First-principles data

With r2SCAN+rVV10, we obtain for the polar o-phase of HfO2 (Pca2₁) ((001) film, biaxial in-plane strain of +1%) a mean q_B(Hf) of 2.74 e and a mean q_B(O) of -1.37 e. Calculations on the polar o-phase of Hf0.5Zr0.5O2 (Pca2₁) ((111) epitaxial film, +1% biaxial strain, alloy modeled by one Hf16Zr16O64 SQS) with r2SCAN+rVV10 yield a mean q_B(Hf) of 2.73 e, a mean q_B(Zr) of 2.69 e and a mean q_B(O) of -1.36 e.